First-principles data

Q: What does LAK on r²SCAN geometries give for an O atom (bonded to 1 In and 3 Zn; 2.74 Å from the defect) at interstitial H (charge -1; as H on metal; nearest metals Zn at 1.6 Å, In at 1.8 Å, Zn at 2.4 Å, Zn at 2.9 Å and Zn at 3.1 Å) in amorphous In-Zn mixed oxide with a molar In-to-Zn ratio of 1:2 (remark: such values missed their lab check; a learned potential made the glass; usually not the lowest form at this charge)?
A: The ¹⁷O C_Q is -1.00 MHz.

Task: estimate the HSE06 on r²SCAN geometries result for an O atom (bonded to 2 In and 2 Ga; 2.99 Å from the defect) at interstitial H (charge +1; as a hydroxyl; nearest metals Ga at 2.5 Å, In at 2.7 Å, In at 2.7 Å, Ga at 2.8 Å and In at 3.1 Å) in amorphous In-Ga oxide (In:Ga = 1:1) (remark: such values missed their lab check; a learned potential made the glass; the sign means little, as η is near 1).
Answer: ¹⁷O C_Q 2.66 MHz

Task: estimate the HSE06 on r²SCAN geometries result for an O atom (neighbours Ga at 1.80 Å (which has 3 O), Ga at 1.95 Å (5 O), Zn at 1.95 Å (4 O); 2.7 Å from the defect) at an O vacancy (charge +2; the missing O was bonded to 1 In, 1 Ga and 1 Zn; nearest metals Ga at 2.4 Å, Zn at 2.6 Å, In at 2.6 Å, Ga at 2.8 Å and Ga at 2.9 Å) in amorphous 1:4:1 indium-gallium-zinc oxide (remark: such values missed their lab check; a learned potential made the glass).
Answer: ¹⁷O C_Q 6.74 MHz and EFG tensor asymmetry 0.51

Task: estimate the r2SCAN result for an O atom (bonded to 2 Ga and 1 Zn; 2.79 Å from the defect) at an O vacancy with one H 2.2 Å away (charge -1; as H on metal; the missing O was bonded to 2 Ga and 1 Zn; the metals nearest to the vacant site are Ga at 1.2 Å, Zn at 1.9 Å, Ga at 2.4 Å, Ga at 2.7 Å and Zn at 3.1 Å) in amorphous Ga-Zn oxide (Ga:Zn = 2:1) (remark: such values missed their lab check; a learned potential made the glass; metals trap two of the electrons).
Answer: ¹⁷O C_Q 5.96 MHz and EFG tensor asymmetry 0.73

Q: What does LAK on r²SCAN geometries give for an O atom (bonded to 2 Ga and 1 Zn; 3.41 Å from the defect) at an O vacancy with one H 3.5 Å away (charge -1; as H on metal; the missing O was bonded to 3 In and 1 Zn; the metals nearest to the vacant site are Zn at 1.5 Å, Zn at 1.7 Å, Zn at 1.8 Å, Zn at 2.4 Å and Zn at 3.2 Å) in amorphous InGaZnO4 (remark: such values missed their lab check; a learned potential made the glass; metals trap two of the electrons, and in HSE06 such forms are almost never as stable as charge +1; includes a lasting rearrangement of the glass)?
A: The ¹⁷O C_Q is 3.39 MHz.

Q: What does r2SCAN give for an O atom (bonded to 3 In and 1 Ga; 3.05 Å from the defect) at an O vacancy (charge 0; the missing O was bonded to 3 In and 1 Zn; nearest metals In at 1.9 Å, Zn at 1.9 Å, In at 2.1 Å, In at 3.2 Å and Zn at 3.5 Å) in amorphous In-Ga-Zn oxide (In:Ga:Zn = 3:2:1) (remark: such values missed their lab check; a learned potential made the glass; it may ionize in a larger cell)?
A: The ¹⁷O C_Q is -1.97 MHz and the EFG tensor asymmetry is 0.19.

Q: What does HSE06 on r²SCAN geometries give for an O atom (bonded to 1 In and 2 Ga; 2.74 Å from the defect) at an O vacancy (charge 0; the missing O was bonded to 2 In, 1 Ga and 1 Zn; nearest metals Zn at 1.7 Å, In at 2.1 Å, In at 2.1 Å, Ga at 2.5 Å and In at 3.3 Å) in amorphous 1:2:1 indium-gallium-zinc oxide (remark: such values missed their lab check; a learned potential made the glass)?
A: The ¹⁷O C_Q is 6.05 MHz.

Q: What does r2SCAN give for an O atom (bonded to 2 In and 1 Ga; 3.27 Å from the defect) (the higher in coupling of 2 such) at an O vacancy holding one H (charge -1; as H on metal; the missing O was bonded to 1 In and 2 Ga; nearest metals In at 1.7 Å, Ga at 1.9 Å, Ga at 2.4 Å, In at 3.2 Å and Ga at 3.4 Å) in amorphous In-Ga mixed oxide with a molar In-to-Ga ratio of 2:1 (remark: such values missed their lab check; a learned potential made the glass; it may ionize in a larger cell; metals trap two of the electrons, and in HSE06 such forms are almost never as stable as charge +1)?
A: The ¹⁷O C_Q is 5.26 MHz and the EFG tensor asymmetry is 0.08.

Task: estimate the r2SCAN result for an O atom (bonded to 2 In and 1 Ga at 1.84 to 2.16 Å) in amorphous In-Ga mixed oxide with a molar In-to-Ga ratio of 1:2 (defect-free, quenched sample 7) (remark: such values missed their lab check; a learned potential made the glass).
Answer: ¹⁷O C_Q 5.75 MHz and EFG tensor asymmetry 0.27

Q: What does LAK on r²SCAN geometries give for an O atom (bonded to 2 Ga and 1 Zn; 2.81 Å from the defect) at an O vacancy (charge +2; the missing O was bonded to 1 In, 1 Ga and 2 Zn; nearest metals Zn at 2.6 Å, In at 2.6 Å, Ga at 2.7 Å, Zn at 2.8 Å and Ga at 3.2 Å) in amorphous In-Ga-Zn oxide (In:Ga:Zn = 1:1:4) (remark: such values missed their lab check; a learned potential made the glass)?
A: The ¹⁷O C_Q is -4.63 MHz.

Task: estimate the HSE06 on r²SCAN geometries result for an O atom (bonded to 1 In, 2 Ga and 1 Zn; 2.84 Å from the defect) at interstitial H (charge +1; as a hydroxyl; nearest metals Zn at 2.3 Å, Zn at 2.4 Å, Ga at 2.4 Å, Ga at 2.5 Å and In at 3.0 Å) in amorphous 2:3:1 indium-gallium-zinc oxide (remark: such values missed their lab check; a learned potential made the glass).
Answer: ¹⁷O C_Q -2.69 MHz

Task: estimate the HSE06 on r²SCAN geometries result for an O atom (bonded to 2 Ga and 1 Zn; 3.61 Å from the defect) at interstitial H (charge -1; as a hydroxyl; nearest metals Ga at 2.4 Å, Zn at 2.5 Å, Zn at 2.5 Å, Ga at 2.8 Å and Ga at 3.0 Å) in amorphous Ga-Zn mixed oxide with a molar Ga-to-Zn ratio of 1:1 (remark: such values missed their lab check; a learned potential made the glass; metals trap two of the electrons).
Answer: ¹⁷O C_Q 4.45 MHz

Task: estimate the r2SCAN result for an O atom (bonded to 3 Ga; 3.90 Å from the defect) at an O vacancy holding one H (charge -1; as H on metal; the missing O was bonded to 3 Ga; nearest metals Ga at 1.6 Å, Ga at 1.9 Å, Ga at 2.1 Å, Ga at 3.2 Å and Ga at 3.4 Å) in Ga₂O₃ in the amorphous phase (remark: such values missed their lab check; a learned potential made the glass; metals trap two of the electrons).
Answer: ¹⁷O C_Q 6.36 MHz and EFG tensor asymmetry 0.47

Q: What does r2SCAN give for an O atom (bonded to 2 In and 1 Zn; to 3 In and 1 Zn without the defect; 2.15 Å from the defect) at an O vacancy (charge +2; the missing O was bonded to 2 In and 1 Zn; nearest metals Zn at 2.1 Å, In at 2.5 Å, In at 2.5 Å, Zn at 2.6 Å and In at 3.4 Å) in amorphous In-Zn mixed oxide with a molar In-to-Zn ratio of 5:1 (remark: such values missed their lab check; a learned potential made the glass; the sign means little, as η is near 1)?
A: The ¹⁷O C_Q is -3.41 MHz and the EFG tensor asymmetry is 0.93.

Q: What does HSE06 on r²SCAN geometries give for an O atom (bonded to 1 In and 2 Ga at 1.83 to 2.16 Å) in amorphous In-Ga mixed oxide with a molar In-to-Ga ratio of 1:5 (defect-free, quenched sample 8) (remark: such values missed their lab check; a learned potential made the glass)?
A: The ¹⁷O C_Q is 6.05 MHz.

Task: estimate the HSE06 on r²SCAN geometries result for an O atom (bonded to 4 In; 2.77 Å from the defect) at interstitial H (charge +1; as a hydroxyl; nearest metals In at 2.5 Å, In at 2.6 Å, In at 2.6 Å, In at 3.0 Å and In at 3.4 Å) in In₂O₃ in the amorphous phase (remark: such values missed their lab check; a learned potential made the glass).
Answer: ¹⁷O C_Q 4.60 MHz

Q: What does LAK on r²SCAN geometries give for an O atom (bonded to 4 Zn; 3.30 Å from the defect) at an O vacancy (charge 0; the missing O was bonded to 4 Zn; nearest metals Zn at 1.5 Å, Zn at 1.5 Å, Zn at 1.9 Å, Zn at 2.4 Å and Zn at 3.4 Å) in amorphous Ga-Zn mixed oxide with a molar Ga-to-Zn ratio of 1:5 (remark: such values missed their lab check; a learned potential made the glass)?
A: The ¹⁷O C_Q is 2.31 MHz.

Q: What does HSE06 on r²SCAN geometries give for an O atom (bonded to 3 Ga and 1 Zn; 3.73 Å from the defect) at interstitial H (charge +1; as a hydroxyl; nearest metals Ga at 2.3 Å, Ga at 2.5 Å, Zn at 2.6 Å, Ga at 2.6 Å and Zn at 3.1 Å) in amorphous Ga-Zn mixed oxide with a molar Ga-to-Zn ratio of 5:1 (remark: such values missed their lab check; a learned potential made the glass)?
A: The ¹⁷O C_Q is 2.45 MHz.

Task: estimate the HSE06 on r²SCAN geometries result for an O atom (bonded to 2 In and 1 Ga; 3.53 Å from the defect) at an O vacancy (charge +2; the missing O was bonded to 1 In and 3 Zn; nearest metals Zn at 1.9 Å, Zn at 2.4 Å, Zn at 2.4 Å, In at 2.6 Å and Zn at 3.1 Å) in amorphous 2:1:2 indium-gallium-zinc oxide (remark: such values missed their lab check; a learned potential made the glass).
Answer: ¹⁷O C_Q 5.51 MHz

Task: estimate the r2SCAN result for an O atom (bonded to 3 In; 2.78 Å from the defect) at an O vacancy holding one H (charge -1; as H on metal; the missing O was bonded to 2 In and 1 Zn; nearest metals In at 1.4 Å, In at 2.0 Å, Zn at 3.1 Å, Zn at 3.2 Å and In at 3.7 Å) in amorphous In-Zn mixed oxide with a molar In-to-Zn ratio of 2:1 (remark: such values missed their lab check; a learned potential made the glass; metals trap two of the electrons, and in HSE06 such forms are almost never as stable as charge +1; includes a lasting rearrangement of the glass).
Answer: ¹⁷O C_Q 5.44 MHz and EFG tensor asymmetry 0.36

Q: What does r2SCAN give for an O atom (bonded to 1 In, 1 Ga and 1 Zn at 1.87 to 2.13 Å) in amorphous 1:3:2 indium-gallium-zinc oxide (defect-free, quenched sample 8) (remark: such values missed their lab check; a learned potential made the glass)?
A: The ¹⁷O C_Q is 4.11 MHz and the EFG tensor asymmetry is 0.47.

Q: What does r2SCAN give for an O atom (bonded to 2 In and 2 Zn; 2.41 Å from the defect) at an O vacancy (charge +2; the missing O was bonded to 1 In and 2 Zn; nearest metals Zn at 2.0 Å, Zn at 2.4 Å, In at 2.7 Å, Ga at 3.1 Å and Ga at 3.5 Å) in amorphous In-Ga-Zn oxide (In:Ga:Zn = 1:1:2) (remark: such values missed their lab check; a learned potential made the glass)?
A: The ¹⁷O C_Q is -2.12 MHz and the EFG tensor asymmetry is 0.66.

Task: estimate the r2SCAN result for an O atom (bonded to 1 In, 1 Ga and 2 Zn; 2.64 Å from the defect) at an O vacancy with two H 3.6 and 3.9 Å away (charge +2; as one H on metal and a hydroxyl; the missing O was bonded to 1 In and 3 Zn; the metals nearest to the vacant site are Zn at 1.7 Å, Zn at 2.2 Å, Zn at 2.2 Å, In at 2.5 Å and Zn at 3.0 Å) in amorphous 2:1:3 indium-gallium-zinc oxide (remark: such values missed their lab check; a learned potential made the glass).
Answer: ¹⁷O C_Q 3.29 MHz and EFG tensor asymmetry 0.62

Q: What does HSE06 on r²SCAN geometries give for an O atom (bonded to 2 In and 1 Ga; 2.98 Å from the defect) at an O vacancy holding two H (charge +2; as one H on metal and a hydroxyl; the missing O was bonded to 3 In and 1 Zn; nearest metals In at 2.1 Å, In at 2.3 Å, Zn at 2.3 Å, In at 2.6 Å and Ga at 3.3 Å) in amorphous 4:1:1 indium-gallium-zinc oxide (remark: such values missed their lab check; a learned potential made the glass)?
A: The ¹⁷O C_Q is 6.23 MHz.

Task: estimate the LAK on r²SCAN geometries result for an O atom (bonded to 1 In, 1 Ga and 1 Zn; 2.66 Å from the defect) at an O vacancy holding one H (charge -1; as H on metal; the missing O was bonded to 1 Ga and 3 Zn; nearest metals Zn at 1.5 Å, Ga at 1.7 Å, Zn at 2.0 Å, Zn at 2.3 Å and Ga at 3.4 Å) in amorphous 1:3:6 indium-gallium-zinc oxide (remark: such values missed their lab check; a learned potential made the glass; metals trap two of the electrons, and in HSE06 such forms are almost never as stable as charge +1).
Answer: ¹⁷O C_Q 4.71 MHz

Task: estimate the HSE06 on r²SCAN geometries result for an O atom (bonded to 2 In and 2 Zn; 2.65 Å from the defect) at an O vacancy (charge 0; the missing O was bonded to 2 In and 2 Zn; nearest metals In at 1.5 Å, In at 2.0 Å, Zn at 2.5 Å, Zn at 2.9 Å and Zn at 3.0 Å) in amorphous In-Zn mixed oxide with a molar In-to-Zn ratio of 1:3 (remark: such values missed their lab check; a learned potential made the glass; includes a lasting rearrangement of the glass).
Answer: ¹⁷O C_Q 2.35 MHz

Task: estimate the HSE06 on r²SCAN geometries result for an O atom (bonded to 3 In and 1 Ga; 2.85 Å from the defect) at an O vacancy holding one H (charge +1; as H on metal; the missing O was bonded to 3 In; nearest metals In at 2.2 Å, In at 2.5 Å, In at 2.6 Å, In at 2.8 Å and Ga at 3.0 Å) in amorphous In-Ga mixed oxide with a molar In-to-Ga ratio of 3:1 (remark: such values missed their lab check; a learned potential made the glass).
Answer: ¹⁷O C_Q -1.80 MHz